[DFT-PBEsol] Ge2 Pt3 Si1 Ti3 (Imm2, #44) (remark: without LO-TO splitting): highest-frequency Γ mode without LO–TO splitting = 344 cm^-1